OH-terminated α-Al₂O₃(0001) with 15.3 bridging OH nm⁻², band of the bend of OH bonded to two Al (the highest in wavenumber of 4 such; one mode per cell) at the reacting site before the step Ru(chd)(CO)3 → Ru(chd)(CO)2* + CO (chd = 1,3-cyclohexadiene), cell area 1.4 nm² by DFT-PBEsol (remark: such values missed their lab check in r2SCAN+rVV10) → harmonic frequency 960 cm⁻¹
OH-terminated α-cristobalite SiO₂(101) with 4.9 single Si-OH groups per nm², band of the bend of CH bonded to two C and Ir (mixed with the C-C stretch of CH2 bonded to two C; the 5th highest in wavenumber of 8 such; 2 modes per cell) at the reacting site after the step O-H* + Ir(EtCp)(cod) → O-Ir(cod)* + EtCpH (cod = 1,5-cyclooctadiene), cell area 1.6 nm² by r2SCAN+rVV10 (remark: such values missed their lab check in r2SCAN+rVV10; the product may have lower forms) → intensity-weighted band centre (harmonic) 988 cm⁻¹
H:Si(001)-2×1, band of the bend of SnH bonded to three Si (2 modes per cell) at the reacting site before the step H* + H* → H2(g) (at neighbouring atoms of two dimers in one row (Si-H and Sn-H)), cell area 2.4 nm² by DFT-PBEsol → intensity-weighted band centre (harmonic) 437 cm⁻¹
4H-SiC, Be substituting for Si, 4H polytype, charge -1, Cs symmetry, local vibrational mode: the highest of 3, in a phonon gap by HSE06 at r2SCAN's lattice (remark: its lab check passed, but had no case like this) → harmonic vibrational frequency 728 cm⁻¹
fully passivated Ge(100)-2×1 with one OH on each dimer atom along one side of the row and one H on each along the other, band of the antisymmetric Si-C stretch of CH3 bonded to Si (mixed with the rock of CH3 bonded to Si; one mode per cell) at the reacting site after the step O-H* + SiMe3(NMe2) → O-SiMe3* + HNMe2, cell area 1.3 nm² by DFT-PBEsol (remark: the product may have lower forms) → harmonic frequency 668 cm⁻¹
a-HfO₂ with 6.7 surface OH sites per nm², band of the O-H stretch of hydrogen-bonded OH bonded to two Hf (one mode per cell) at the reacting site before the step O-H* + SiMe3(NMe2) → O-SiMe3* + HNMe2, cell area 1.2 nm² by r2SCAN+rVV10 (remark: such values missed their lab check in r2SCAN+rVV10; one small patch, and a learned potential made the glass) → harmonic frequency 3528 cm⁻¹, harmonic wavenumber after deuteration (H → D) 2570 cm⁻¹
a-InGaZnO₄ with 6.9 surface OH sites per nm², band of the Ga-O stretch of OH bonded to Ga (the higher in wavenumber of 2 such; one mode per cell) at the reacting site before the step O-H* + O-AlMe2* → (O)2AlMe* + CH4 (earlier: AlMe3 monomer binds at O-H and loses Me as CH4), cell area 1.2 nm² by r2SCAN+rVV10 (remark: such values missed their lab check in r2SCAN+rVV10; one small patch, and a learned potential made the glass; noisy force constants) → harmonic frequency 669 cm⁻¹
Ir(111) (clean), band of the skeletal bend at C bonded to three Ir and O (mixed with the antisymmetric Ir-C stretch of C bonded to three Ir and O; skeletal bend at Ir bonded to C and 9 Ir; one mode per cell) at the reacting site after the step CoCp(CO)2 → Co(C5H5)(CO)* + CO*, cell area 1.0 nm² by r2SCAN+rVV10 (remark: such values missed their lab check in r2SCAN+rVV10; the product may have lower forms) → harmonic frequency 326 cm⁻¹, harmonic wavenumber after deuteration (H → D) 326 cm⁻¹